First-principles data

According to DD-RSH-CAM, CdHfN2 (I41/amd) has a calculated electronic band gap of 1.5 eV.
According to AM05+SOC, Hg2PoTe (P4/mmm) (+3% [110] uniaxial strain) has a near-Fermi-level density of states (DOS, window half-width ≈ 0.2 eV) of 0.594 states/eV per atom and a Fermi velocity averaged over the Fermi surface of 6.785 10⁵ m/s.